DFT results

Crystal; Case; Theory; Remark; Result
hydrogenated amorphous silicon carbonitride (SiCN:H) with 21% H (modelled as Si46N32C26H28); reaction Si-N + H2 → Si-H + H-N of one molecule with one Si-N bond, at one 1.94 Å bond picked for a low transition state, with the attacked Si bonded to 2 N and 2 C, and the leaving N to 3 Si at angles of 103° and 144° to the bond, at the transition state; r2SCAN+rVV10; the glass is a bond-switching model; "attacked-Si Bader charge 2.79 e; net Bader charge on the departing N -2.13 e; Bader charge on the attacking H atom of the molecule -0.37 e; q_Bader(transferred H) 0.26 e"
hydrogenated amorphous silicon carbide (SiC:H) with 42% H (modelled as Si40C44H60); reaction Si-C + H2S → Si-SH + H-C of one molecule with one Si-C bond, at one 1.9 Å bond picked for a low transition state, with the attacked Si bonded to 4 C, and the leaving C to 4 Si at angles of 84°, 104° and 136° to the bond, before the molecule comes; r2SCAN+rVV10; the glass is a bond-switching model; "attacked-Si Bader charge 2.78 e; net Bader charge on the departing C -2.71 e"